Calculated properties

H at an O vacancy site in amorphous In Ga oxide with In and Ga in the atomic ratio 1:2, 6 sites averaged, local shell In1Ga2
functional: DFT-HSE06
remark: a learned potential made the glass; not checked against measurements
ΔE_fill per H from H₂ gas, empty vacancy q = +2, filled vacancy q = +1, E_F at CBM (negative = energetically favourable): -0.24 eV